DFT results

Q: What does GGA-PBEsol give for the indium aluminum antimonide In₂Al₃Sb₅ (space group #160)?
A: The minimum optical phonon frequency ω_min at the Γ point (imaginary modes negative) is 26.98 cm⁻¹, the κl,avg (300 K) is 11.74 W/mK, the lattice contribution to the thermal conductivity normal to the c axis at room temperature is 13.44 W/mK and the direction-averaged lattice contribution to the thermal conductivity at room temperature with every element isotopically pure is 11.85 W/mK.

Task: estimate the EAM (force field) result for the Ni-Au-Al compound NiAuAl₂ (space group #160) (remark: doubtful: it relaxed to a cell whose proportions differ from the given one's by over 8%).
Answer: minimum optical phonon frequency ω_min at the Γ point (imaginary modes negative) 64.11 cm⁻¹

Task: estimate the LDA result for AlB₂N₂P (space group #119).
Answer: minimum optical phonon frequency ω_min at the Γ point (imaginary modes negative) 283.9 cm⁻¹

Q: What does HISS give for the Sn-Zr compound SnZr₃ (space group #139)?
A: The minimum optical phonon frequency ω_min at the Γ point (imaginary modes negative) is 127.5 cm⁻¹.

Task: estimate the r²SCAN result for the zinc gallium oxide Zn₂Ga₂O₅ (space group #160) ((10-10) in-plane biaxial strain of -3%).
Answer: minimum optical phonon frequency ω_min at the Γ point (imaginary modes negative) 58.02 cm⁻¹

Task: estimate the r²SCAN result for Al₃PSb₂ (space group #156).
Answer: minimum optical phonon frequency ω_min at the Γ point (imaginary modes negative) 50.87 cm⁻¹, κl,avg (300 K) 28.87 W/mK, lattice contribution to the thermal conductivity normal to the c axis at room temperature 30.55 W/mK, κL,c(300 K) 25.50 W/mK and direction-averaged lattice contribution to the thermal conductivity at room temperature with every element isotopically pure 29.41 W/mK

Task: estimate the WC result for SrAg2PbS4 (space group I-42m).
Answer: minimum optical phonon frequency ω_min at the Γ point (imaginary modes negative) 46.73 cm⁻¹

Q: What does r²SCAN give for Hf3ScTi4As4 (space group I4mm)?
A: The minimum optical phonon frequency ω_min at the Γ point (imaginary modes negative) is 101.8 cm⁻¹.

Q: What does PET-OMat-S (machine-learned potential) give for LiIn₂AsS₂ (space group #119)?
A: The minimum optical phonon frequency ω_min at the Γ point (imaginary modes negative) is 50.12 cm⁻¹, the κl,avg (300 K) is 10.16 W/mK, the lattice contribution to the thermal conductivity normal to the c axis at room temperature is 12.82 W/mK and the direction-averaged lattice contribution to the thermal conductivity at room temperature with every element isotopically pure is 10.21 W/mK.

Task: estimate the GGA-PBEsol result for the strontium cadmium oxide SrCdO₂ (space group #152) (fixed SrZnO₂ cell).
Answer: minimum optical phonon frequency ω_min at the Γ point (imaginary modes negative) -76.36 cm⁻¹, relative permittivity εr (electronic contribution, averaged over directions) 4.668, directionally averaged long-wavelength refractive index 2.160 and birefringence Δn (ne − no) -0.002

Task: estimate the GGA-PBEsol result for the Ti-Co-Ni-Al compound Ti₂Co₃NiAl₆ (space group #107) (pressurized to 1.5 GPa).
Answer: minimum optical phonon frequency ω_min at the Γ point (imaginary modes negative) 154.4 cm⁻¹

Task: estimate the PET-OMAD-S (machine-learned potential) result for K₂CdBr₂Cl₂ (space group #12) ((001)-plane biaxial strain: -2.25%, cell clamped out of plane).
Answer: minimum optical phonon frequency ω_min at the Γ point (imaginary modes negative) 52.58 cm⁻¹

Task: estimate the r²SCAN result for NH₄I (space group #44).
Answer: minimum optical phonon frequency ω_min at the Γ point (imaginary modes negative) -111.0 cm⁻¹, relative permittivity εr (electronic contribution, averaged over directions) 2.784 and directionally averaged long-wavelength refractive index 1.669
Measurements on NH4I (rock-salt (B1), Fm-3m) find a refractive index of 1.7007 (at 589 nm).

Task: estimate the PET-OMAD-S (machine-learned potential) result for MnP-type tungsten monophosphide (space group #62) ((001) in-plane biaxial strain of +4.5%).
Answer: minimum optical phonon frequency ω_min at the Γ point (imaginary modes negative) 114.8 cm⁻¹

Task: estimate the HSE06 result for LaPt5P (space group P4/mmm).
Answer: minimum optical phonon frequency ω_min at the Γ point (imaginary modes negative) 54.49 cm⁻¹

Task: estimate the GGA-PBEsol result for the Nb-Ti-Al compound NbTiAl (space group #74).
Answer: minimum optical phonon frequency ω_min at the Γ point (imaginary modes negative) 43.73 cm⁻¹